Calculated properties

Calculations on Na₂H₄AlO₄Cl in P4/nmm with evGW0@r2SCAN yield a theoretical smallest direct gap of 8.277 eV. Calculations on kiddcreekite WSnCu₆S₈ with DFT-HSE06 yield a theoretical smallest direct gap of 1.656 eV. Calculations on NbTaZnPb₃O₉ in P3m1 with DD-PBE0 (remark: doubtful: the step to a band edge, which was taken from another method's bands, may not hold here) yield a theoretical smallest direct gap of 4.371 eV. With B1WC, we obtain for HfSSe in C2/m (at p = 3 GPa) a theoretical smallest direct gap of 1.275 eV.